Calculated properties

Q: What does MACE-MPA-0 (machine-learned potential) give for Ca1 Mg2 Pd3 (P4/mmm, No. 123)?
A: The bulk modulus B0 is 72 GPa.

Q: What does r²SCAN+D3(BJ)-ATM give for CdSiBr6 (R-3)?
A: The minimum optical phonon frequency ω_min at the Γ point (imaginary modes negative) is 51.28 cm⁻¹, the average ε∞ is 4.803 and the static refractive index n(0) averaged over directions is 2.192.

Q: What does DFT-LDA give for As1 Nb1 Ru1 (F-43m, No. 216)?
A: The average volume per atom is 17 Å^3/atom.

Task: estimate the HSE06 hybrid DFT result for wurtzite GaAs (+1.5% biaxial strain in the (11-20) plane).
Answer: computed minimum direct band gap 0.967 eV, strain energy 5.080 meV per atom and average in-plane stress (tensile positive) 2.322 GPa
Experimentally, unstrained GaAs (zincblende, F-43m) has a band gap of 1.43 eV.